{"formula": "reaction cod* → cyclo[CH2CH2CHCHCH2CHCHCH]* + H* on Al/Cu-terminated η2-CuAl(001) (axes b < c < a)", "case": "cod: 1,5-cyclooctadiene", "xc": "RPBE//rev-vdW-DF2", "remark": "not checked against measurements", "reaction energy (each species adsorbed separately) [eV]": 0.57}
{"formula": "elementary step CH₃CHCH₂* + * → CH₂CHCH₂* + H* on Rh(100)", "xc": "optB88-vdW//rev-vdW-DF2", "remark": "not checked against measurements", "reaction energy (each species adsorbed separately) [eV]": -0.34}
{"formula": "elementary step CHC(O)CHC(CH)O* + * → CHC(O)CC(CH)O* + H* on Ir(100)", "xc": "RPBE//rev-vdW-DF2", "remark": "not checked against measurements", "reaction energy (each species adsorbed separately) [eV]": -0.75}